Computed values

Task: estimate the DFT-LDA result for ML CuInP$_2$S$_6$ (CuInP$_2$S$_6$ prototype) (at +2% biaxial strain, in a form with the mobile ion in the middle plane, moved towards the phosphorus, on the polar form's lattice) (remark: not checked against measurements).
Answer: energy relative to the polar form 259.61 meV per 10-atom cell